Crystal, Symmetry, Case, Method, Remark, Result
InAlO3, C2/m, -, PBEsol, -, electron effective mass 0.24 electron masses
Bi2RuFeO6, #146, -2% biaxial strain in the (11-20) plane, PBEsol, doubtful, density of states within about 0.2 eV of the Fermi level 0.630 states/eV per atom; spin polarisation near the Fermi level 19.88 %
Hf2Ta3WC6, #8, -, MACE-MPA-0 (machine-learned potential), -, formation energy -0.68 eV per atom
NiHfO3, #148, spins alternating (10-10) planes, PBE, -, volume 11.4 Å³ per atom